K2SeBr6 (Fm-3m), +0.75% biaxial strain in the (001) plane; HSE06@PBE; computed band gap: 2.42 eV
beta-tin(IV) nitride; HSE06@PBE; computed band gap: 1.31 eV [measured: Sn3N4 (γ, spinel, Fd-3m): band gap = 1.55 eV]